Task: estimate the r2SCAN+rVV10 result for AgCuBa3 (space group C2/m, monoclinic).
Answer: d(log moment)/d(log volume) 0.53 and incompressibility K 13.3 GPa